stannite copper cadmium tin selenide by r2SCAN → density 5.71 g/cm³, energy above competing phases 7 meV/atom, cohesive energy 3.23 eV/atom; vs expt.: density = 5.76 g/cm³ (tetragonal)
ScVO4 (space group Cmcm), (111) surface by r²SCAN+U → surface energy 0.85 J/m2
Ga2 Hg1 Se2 (space group R-3m, no. 166) by r²SCAN+D4 → shear modulus 13 GPa, Young's modulus 33 GPa
CaSn4Te5 (space group I4/mmm), (001) surface by r²SCAN+rVV10 → surface energy 0.35 J/m2
Al3 Cr4 Mg4 S16 Sb1 (space group P2/m, no. 10) by HSE06 → largest atomic moment 2.83 μB, magnetisation 0.00 T, lead of parallel spins over the best other order -6 meV per magnetic atom
B1 Ni6 Zn2 (space group Fm-3m, no. 225) by r²SCAN+rVV10 → shear modulus 66 GPa, Young's modulus 180 GPa
Hf8 O1 Pd48 Ti8 (space group P3m1, no. 156), spin-unpolarized by r2SCAN → computed band gap 0.00 eV
Ag16 Be7 Ge8 S32 V1 (space group I-4, no. 82) by r²SCANh → formation energy -0.55 eV/atom
ordered In0.5Al0.5P (space group P-4m2, no. 115) by HSE06 → volume 22.9 Å³/atom
LiMgN (space group Pnma) by r2SCAN → electronic permittivity by r2SCAN 4.57
Ba2 O3 Pb1 (space group P2_1/c, no. 14) by HSE06 → computed band gap 3.49 eV
Ir3 Nd5 (space group P4/ncc, no. 130) by revTPSS (remark: 4f moments left out) → net magnetic moment 0.00 μB/atom